First-principles data

[vdW-DF-cx] HfS₃ (No. 11), La_Hf, 1 in every 8 substituted (remark: doubtful: it includes the strain energy of another functional's geometry): substitution energy = 0.69 eV